{"compound": "MgZnGa6", "space_group": "P4/mmm", "system": "neutral Mg vacancy, 32-atom cell, from the pure elements", "method": "PBEsol", "ΔEf [eV]": 0.57}
{"compound": "MgCd3Hg4Te8", "space_group": "Pmm2", "system": "neutral Hg-on-Cd antisite (site 1 of 3), 32-atom cell", "method": "LDA", "computed energy of the lowest unoccupied state relative to the highest occupied state [eV]": 0.000}